* 1L α-In2Se3 (octahedral In down) on an Ag(110) electrode: r2SCAN+rVV10 unrelaxed separation energy per unit area 0.929 J/m2, height of the monolayer above the substrate surface 2.294 angstrom, work function Φ of the contact 4.184 eV, vacuum level shift on adding the 2D layer -0.323 eV
* Ag(111) on Sr-ended SrSnO3(010) (orthorhombic perovskite structure): r2SCAN+rVV10 with HSE06 band edges n-type SBH 1.03 eV
* Hf3Al3C5(0001) grown on NiSi(111): r2SCAN+rVV10 work of separation per unit area 3.54 J/m2, minimum interfacial distance 2.14 angstrom, work function difference (Hf3Al3C5 minus NiSi) -1.22 eV
* ZrAl3/ZnO(0001): r2SCAN interfacial energy per unit area (γ_int) -3.31 J/m2
* Ir(111)/NbO(110) interface: r2SCAN+rVV10 interfacial spacing d 2.00 angstrom
* rhombohedral InSe(0001) grown on BiCuS2(100): r2SCAN+rVV10 work of separation per unit area 0.29 J/m2, minimum interfacial distance 3.46 angstrom, interface dipole barrier 0.08 eV
* cubic LaAlO3(110) covered by CoSi2(110): r2SCAN+rVV10 with HSE06 band edges (remark: this method failed a lab check: a barrier's change between two metals on one substrate) n-type SBH 0.79 eV, p-type SBH 4.08 eV
* BeO(10-10)/AlN(10-10) heterointerface: r2SCAN+rVV10 with HSE06 band edges valence band offset Ev(BeO) − Ev(AlN) -1.86 eV, conduction band offset Ec(BeO) − Ec(AlN) 2.09 eV
* In(101)/anatase-structured TiO2(001) interface: r2SCAN+rVV10 interfacial spacing d 1.63 angstrom
* In(101)/CdF2(110) interface: r2SCAN+rVV10 interfacial spacing d 2.39 angstrom
* Re3Nb on amorphous ZrO2: r2SCAN (remark: a learned potential made the glass; this method failed a lab check: effective work function on HfO₂) EWF 4.004 eV
* SrMg(100) grown on Ti9Se2(010): r2SCAN+rVV10 work of separation per unit area 1.73 J/m2, minimum interfacial distance 2.69 angstrom, work function difference (SrMg minus Ti9Se2) -0.56 eV
* BeS(110) grown on TiO2(100) [P42/mnm]: r2SCAN+rVV10 work of separation per unit area 0.32 J/m2, minimum interfacial distance 1.59 angstrom, interface dipole barrier 0.30 eV
* In3Zr/a-Al2O3: r2SCAN (remark: a learned potential made the glass) metal work function after separation from the dielectric 3.968 eV, unrelaxed interfacial separation energy per unit area 0.689 J/m2
* ZrIr3(110) grown on V3Sb(110): r2SCAN+rVV10 work of separation per unit area 7.16 J/m2, minimum interfacial distance 2.30 angstrom, work function difference (ZrIr3 minus V3Sb) 0.87 eV
* Pd(111) on TiO2(110) (brookite structure): r2SCAN+rVV10 (remark: this method failed a lab check: a work of adhesion's change between two substrates) interface separation energy 0.97 J/m2, min(W_sep, 2γ_metal) 0.97 J/m2, wetting angle 119 degrees
* Ir(111) on Ca-ended CaZrO3(010) (orthorhombic perovskite structure): r2SCAN+rVV10 with HSE06 band edges n-type SBH 2.23 eV
* In0.9375Ga0.0625As0.25P0.75/In0.875Al0.125As0.6875P0.3125 heterostructure, coherently strained to (001)-oriented InP: HSE06 with spin–orbit coupling conduction band offset Ec(In0.875Al0.125As0.6875P0.3125) − Ec(In0.9375Ga0.0625As0.25P0.75) -0.035 eV, valence band offset Ev(In0.9375Ga0.0625As0.25P0.75) − Ev(In0.875Al0.125As0.6875P0.3125) -0.183 eV, calculated band gap of In0.9375Ga0.0625As0.25P0.75 1.113 eV, calculated band gap of In0.875Al0.125As0.6875P0.3125 0.894 eV
* MgWO4(010)/BaNiO3(11-20) heterointerface: r2SCAN+rVV10 with HSE06 band edges valence band offset Ev(MgWO4) − Ev(BaNiO3) -0.17 eV, conduction band offset Ec(MgWO4) − Ec(BaNiO3) 1.45 eV
* P6422 TaSi2(0001) on R-3m RbYS2(0001): r2SCAN+rVV10 minimum interfacial distance 3.49 angstrom, interface dipole barrier 2.36 eV
* 1L SnS on a TiN(110) electrode: r2SCAN+rVV10 with HSE06 band edges (remark: the sheet didn't stay whole; this method failed a lab check: a barrier's change between two contacts, against spectra) n-type SBH 1.248 eV, p-type SBH 0.889 eV
* β-AlGaO3/β-Al1.5In0.25Ga0.25O3 heterostructure, coherently strained to (001)-oriented β-Ga2O3: a dielectric-dependent hybrid with spin–orbit coupling conduction band offset Ec(β-Al1.5In0.25Ga0.25O3) − Ec(β-AlGaO3) -0.008 eV, calculated band gap of β-AlGaO3 6.044 eV, calculated band gap of β-Al1.5In0.25Ga0.25O3 6.210 eV
* HfGa3 on Si(110): r2SCAN with HSE06 band edges (remark: this method failed its lab check) n-type SBH 0.41 eV, p-type SBH 0.71 eV
* AlAs/MgS0.5Se0.5 heterostructure, coherently strained to (110)-oriented Ge: HSE06 with spin–orbit coupling valence band offset Ev(AlAs) − Ev(MgS0.5Se0.5) 1.734 eV, calculated band gap of AlAs 1.967 eV, calculated band gap of MgS0.5Se0.5 3.842 eV